According to r2SCAN+rVV10, NiAgZnBi2 in P1 has a volume of 22.8 Å³/atom. According to DFT-r2SCAN, La2NbO4 in I-42m has a volume of 16.5 Å³/atom. At the DFT-r2SCAN level, IrCu2Ag in P-3 shows a volume of 14.2 Å³/atom. According to r2SCAN+rVV10, Ru3Se5F2 in P21 has a volume of 17.0 Å³/atom. At the r2SCAN+rVV10 level, Zr2MoO7 in P21/c shows a volume of 12.0 Å³/atom. At the DFT-HSE06 level, ordered ZnSe₀.₈₇₅S₀.₁₂₅ in F-43m shows a volume of 22.7 Å³/atom. According to r2SCAN+rVV10, Rb₂Li₁₀Ca₇B₄₈F₁₂ in P4/mmm has a volume of 10.0 Å³/atom. According to DFT-r2SCAN, SrRh₂Ge₄ in C2/m has a volume of 20.0 Å³/atom. According to DFT-r2SCAN, BaSrCu2S3 in R3m has a volume of 22.3 Å³/atom. According to r2SCAN+rVV10, PdGeAs₂ in P2₁2₁2₁ has a volume of 18.7 Å³/atom. At the r2SCAN+U+rVV10 level, FePdSbO₅ in P-1 shows a volume of 11.3 Å³/atom. At the DFT-r2SCAN level, Hg₃BeS₄ in Pmn2₁ shows a volume of 22.4 Å³/atom. At the r2SCANh level, YScO3 in R3c shows a volume of 12.8 Å³/atom. According to DFT-r2SCAN, RbPbBi in Pnma has a volume of 43.9 Å³/atom. At the r2SCAN+U level, ScTi₃O₆ in P-62m shows a volume of 11.1 Å³/atom. At the DFT-r2SCAN level, CaPdSn in Pnma shows a volume of 22.7 Å³/atom. At the DFT-r2SCAN level, Li2MgCdHfO5 in Cm shows a volume of 10.5 Å³/atom. According to DFT-HSE06, Na₄Ni₅O₁₀ in P-1 has a volume of 10.1 Å³/atom. At the DFT-r2SCAN level, AlTi₂N₃ in P-3m1 (non-spin-polarized) shows a volume of 9.1 Å³/atom. According to r2SCAN+rVV10, Cu₂HfS₃ in Cmc2₁ (non-spin-polarized) has a volume of 17.6 Å³/atom. At the r2SCAN+U level, CuVO₃ in R3c shows a volume of 10.0 Å³/atom. According to r2SCAN+U, Na2Ti8RuVO22 in P1 has a volume of 10.9 Å³/atom. At the DFT-r2SCAN level, BaC2 in Cmce shows a volume of 23.1 Å³/atom. At the DFT-r2SCAN level, Ag₂TcBr₆ in P-31m shows a volume of 26.7 Å³/atom.